Calculations on the aqueous reaction H2O + H12OSi6 (SMILES O[SiH]1[SiH2][SiH2][SiH2][SiH2][SiH2]1) → SiH(OH)2(SiH2SiH2SiH2SiH2SiH3) (undissociated species, c = 1 mol/L, pure H2O as implicit solvent only) with r2SCAN-D4/SMD//B3LYP-D4 (remark: checked against only a few measurements) yield a free-energy change ΔG from reactants to products at 25 °C of -73.3 kJ/mol.
Calculations on chd* → cyclo[CH2CHCHCHCHCH]* + H* on Mo(110) with 10.7 F nm⁻² preadsorbed (1.12 nm² cell, chd: 1,3-cyclohexadiene) with r2SCAN+rVV10//rev-vdW-DF2 (remark: the same calculation in rev-vdW-DF2 missed its lab check on clean surfaces' barriers; the layer rearranges into a higher form than its reference, and a lower one may exist; the layer has a lower arrangement that the search missed) yield a forward barrier Ea,fwd, referenced to the adsorbed reactant of 0.24 eV.